Simulation summary

1. diffusion of Ag along the boundary of a Σ7 (321)[-111] symmetric tilt bicrystal of fcc Rh: GGA-PBEsol (remark: the same calculation in r2SCAN missed its lab check) migration energy of the Ag–vacancy pair on Rh sites along [-111] 1.25 eV, migration energy of the Ag–vacancy pair on Rh sites along [1-45] 1.56 eV